Computed values

According to G0W0@ωB97X-D3(BJ)//ωB97X-D3(BJ), gaseous WOCl4(OMe2) (name: tetrachloro(dimethyl ether)oxotungsten) (remark: not checked against measurements) has a binding energy of the occupied level numbered 7 from the HOMO, degenerate sets counted once of 12.9 eV, a binding energy of the occupied level numbered 8 from the HOMO, degenerate sets counted once of 13.2 eV, a binding energy of the occupied level numbered 9 from the HOMO, degenerate sets counted once of 13.8 eV, a binding energy of the occupied level numbered 10 from the HOMO, degenerate sets counted once of 14.5 eV, a binding energy of the occupied level numbered 11 from the HOMO, degenerate sets counted once of 14.5 eV and a binding energy of the occupied level numbered 12 from the HOMO, degenerate sets counted once of 14.7 eV.
According to G0W0@ωB97X-D3(BJ)//ωB97X-D3(BJ), gaseous TiBr2 (name: titanium dibromide) (remark: not checked against measurements) has a binding energy of the occupied level numbered 7 from the HOMO, degenerate sets counted once of 12.7 eV and a binding energy of the occupied level numbered 8 from the HOMO, degenerate sets counted once of 23.4 eV.